DFT results

[optB88-vdW//rev-vdW-DF2] SiH2I2* dissociation to SiHI2* and H* on the Co/Si-terminated CoSi(100) surface with 13.7 preadsorbed Si atoms per nm², 1.17 nm² cell (remark: the same calculation in rev-vdW-DF2 missed its lab check on clean surfaces' barriers; it binds differently on the clean surface; the clean surface's value is doubtful): TS energy shift, covered minus clean surface, gas-referenced = 1.52 eV
[GGA-PBEsol] perovskite-type BaTiO3 in which lanthanum replaces 4 of the barium atoms and aluminum replaces 4 of the titanium atoms in 8 formula units, one quasi-random cell, stress-free, space group Cc, pseudocubic axes a ≤ b ≤ c (remark: the same calculation in r2SCAN+rVV10 missed its lab check): a-axis soft-mode frequency = 150 cm^-1, soft-mode wavenumber along b = 150 cm^-1, ω_soft (E ∥ c) = 42 cm^-1, soft-mode fraction of the ionic dielectric constant along a = 0.14, soft-mode fraction of the ionic dielectric tensor component ε_ion,bb = 0.14, fraction of the c-axis ionic permittivity due to the soft mode = 0.43
[PBE0-D3(BJ)/SMD//B3LYP-D4] aqueous-phase HCl attack that cleaves the Hf–O bond of the Hf-silicate model cluster HfF3-OSi(OH)3, 3 further explicit waters, etchant at 1 mol/L, its parts already together, a path on which the metal first binds the new group (remark: this method missed its lab check; includes the metal's uptake of water; the metal may hold too few waters; forms with a further bridge, which can be much lower, were left out): ΔG(separated reactants → reactant complex) at 25 °C = -66.9 kJ mol⁻¹, free energy of the Hf–Cl bond-forming transition state TS1 relative to the isolated reactants at 25 °C = -22.2 kJ mol⁻¹, Gibbs free energy at 25 °C of intermediate Int1 (after the metal binds a new ligand other than water, before bond cleavage) referenced to the infinitely separated reactants = -54.3 kJ mol⁻¹, second-intermediate free energy referenced to the free reactants (bond not yet broken, entering group other than water bonded to the metal, 25 °C) = -56.7 kJ mol⁻¹, ΔG‡ for Hf-O bond cleavage via TS3 measured from the separated reactants at 25 °C = -32.4 kJ mol⁻¹
[rev-vdW-DF2] ring-opening reaction of cyclo[C(CH)CHCHCHCH]* to adsorbed CHCHCHCHCCH over Ir(100) (remark: this method missed its lab check): reaction barrier measured from the adsorbed reactant = 0.80 eV
[r2SCAN ΔSCF on r2SCAN+rVV10 geometries] bare monoclinic HfO2(-111), C atom (in C2H6N; bonded to 3 H and N; one of 4 alike) of the adsorbed product of the step Hf(NMe2)3* → Hf(NMe2)2* + NMe2* (earlier: Hf(NMe2)4 dissociates at its bond to NMe2), coverage 0.76 per nm² (remark: its lab check passed, but had no case like this; the product may have lower forms): binding energy Eb of the carbon 1s level with respect to the vacuum level of the surface without adsorbates (calibrated to one measured line) = 290.17 eV
[DD-r2SCAN] wurtzite gallium(III) nitride, Sn_Ga–Fe_Ga pair, net spin 5 μB at charge +1 and 4 μB at charge 0, in a metastable form at charge 0 (remark: such values missed their lab check): emission FWHM at 0 K for hole capture in charge state 0 = 0.47 eV
[HSE] V_O + S near the interface of a-HfO2 on a-SiO2, 1.2 Å into the amorphous HfO2 from interface 1 (remark: one site in one model; a metastable level; the passivant doesn't stay bonded at the defect; the defect moves or rebonds away from this site; includes a wider rearrangement of the stack; an unsure charge correction; this method missed its lab check): defect level (+6/+5) above EV of a-HfO2 = 2.53 eV
[HSE06-D3(BJ)//r2SCAN+rVV10 with a ωB97M-V cluster correction] Si(100)-(2×1), with one H on each dimer atom, etch step Br2(g) → Br (held as an anion, near the surface but with no covalent bond to it) + Br (on a further Si and its neighbour Si), with the surface's Si-Si parted (the first reaction of Br2 near the Si-Si dimer bond of (*Si)2(*SiH)SiBr), 1.18 nm² cell (remark: r2SCAN+rVV10 missed its lab check on barriers; another bond may react more easily): activation energy Ea with respect to the adsorbed reactant state = 0.76 eV, ETS (relative to separated reactants) = 0.49 eV, Ea (reverse) = 0.38 eV, largest energy rise from any state to a later one on the reaction profile (overall barrier) = 0.76 eV
[ωB97X-D3(BJ)] vapor-phase conversion of Pt(CH2CHCH2)2 into PtH(CH2CHCH2)2(SiH3) via SiH4 oxidative addition: S(products) − S(reactants) at 298 K and 1 bar = -130.3 J/(mol K), ΣZPE(products) − ΣZPE(reactants) = 9.5 kJ mol⁻¹
[optB88-vdW on rev-vdW-DF2 geometries] clean platinum (111) surface, ordered monolayer of the carboxylic acid C13H10O2 (R-COOH → RCOO* + ½ H2, R = biphenyl-4-yl), 5 molecules per nm², 2 per cell (remark: this kind of calculation missed its lab check; such changes were mostly too negative; noisy by about 0.05 eV): work function shift relative to the uncoated surface = -2.38 eV
[RPBE ΔSCF on r2SCAN+rVV10 geometries] clean (100) surface of TiN, F atom (bonded to C, and to Ti of the surface) of intact adsorbed CH3F, coverage 0.86 per nm² (remark: its lab check passed, but had no case like this): F 1s BE (vs. EF, one-point calibration to experiment) = 687.79 eV
[RPBE] one Ni adatom at the triangular-microfaceted B step of the Zr(0001) surface (remark: the adatom is metastable, as it's lower once it enters or rearranges the surface; the program warned about an electronic state; the slab's magnetism may be an artefact): energy at the lower step edge relative to the terrace = -0.330 eV
[r²SCAN] tungsten monocarbide (WC) (space group P-6m2), interstitial chlorine (Cl_i) diffusion, at rest Cl takes a site of C and pushes that atom out, at the highest saddle for diffusion in three dimensions, Cl next to 4 C and 4 W: lower Cl vibrational frequency ħω normal to the jump path in a rigid host lattice = 60 meV, energy ħω of the higher of the two Cl modes transverse to the diffusion path (frozen lattice) = 78 meV
[r²SCAN] Si-substituted diamond (Fd-3m, Si/(Si+C) = 0.781%, Si content 1.4×10²¹ cm⁻³), periodic array of neutral dopants, at the undoped r2SCAN lattice, no spin-orbit coupling (remark: not checked against measurements): doping-induced shift of the lowest level of the split conduction band edge = -0.050 eV, lowest-sublevel spectral weight of the split conduction band minimum (CBM) = 56 %, conduction band edge shift ΔEc on doping (second-lowest split level) = 0.014 eV, CB-edge spectral weight in the 2nd-lowest split level = 43 %
[PBE0-D3(BJ) on r2SCAN+rVV10 geometries] GeSe glass, reaction Ge-Se + HF → Ge-F + H-Se of one molecule with one Ge-Se bond, at one 2.37 Å bond picked as typical, with the attacked Ge bonded to 2 Se and 2 Ge, and the leaving Se to 2 Ge at an angle of 107° to the bond (remark: not checked against measurements; a learned potential made the glass; other bonds change too): energy of the pre-reaction complex relative to the gas-phase molecule and the bare glass = 0.27 eV
[r2SCAN with semicore states] amorphous In-Ga-Zn-O (In:Ga:Zn = 3:1:1), O atom (bonded to 2 In and 1 Ga at 1.89 to 2.20 Å), defect-free, quenched sample 6 (remark: such values missed their lab check; a learned potential made the glass): ¹⁷O NMR quadrupolar coupling parameter C_Q = 6.38 MHz